| Compound | Functional | Work per unit area to separate the interface into two free surfaces [J m-2] | Shortest nearest-neighbor distance across the interface [Å] | Interfacial dipole [eV] |
|---|---|---|---|---|
| orthorhombic Ca2Si (100)/orthorhombic SrSi6N8 (100) stack, coincidence cell 2 | r²SCAN+rVV10 | 2.15 | 1.87 | -1.98 |
| cubic RbCl (100)/cubic Mg3NF3 (100) stack | r²SCAN+rVV10 | 0.318 | 2.75 | -0.234 |